Compound	Space group	Method	Tc (isotropic Migdal–Eliashberg) [K]	measured
orthorhombic Zr2ZnN (zirconium zinc nitride)	#63	isotropic Eliashberg theory in PBEsol	3.9	-
orthorhombic LiNb2N3 (lithium niobium nitride)	#71	isotropic Eliashberg theory in PBEsol	23.7	-
orthorhombic Sr-Ag compound SrAg2	#74	isotropic Eliashberg theory in PBEsol	0.0	-
PtSbSe	P213	isotropic Eliashberg theory in PBEsol	0.6	-
orthorhombic Pd-Au compound PdAu2	#63	isotropic Eliashberg theory in PBEsol	0.0	-
tetragonal Y-Ru-In compound Y2Ru2In	#127	isotropic Eliashberg theory in PBEsol	3.5	-
cubic Rh-Pb compound RhPb2	#225	isotropic Eliashberg theory in PBEsol	0.6	RhPb2 (C16, I4/mcm): superconducting temperature = 2.66 K
rhombohedral PdAgH2 (palladium silver hydride)	#166	isotropic Eliashberg theory in PBEsol	0.5	-
cubic Ba-Ag compound BaAg	#221	isotropic Eliashberg theory in PBEsol	0.9	-
La2YbTh	P4/mmm	isotropic Eliashberg theory in PBEsol	3.6	-
orthorhombic LiN (lithium nitride)	#71	isotropic Eliashberg theory in r2SCAN	0.0	-
cubic Pt-Ag compound Pt7Ag	#225	isotropic Eliashberg theory in PBEsol	0.2	-